At the r2SCAN+rVV10 level, BiBa2NaO (No. 123) shows a bulk modulus of 42 GPa.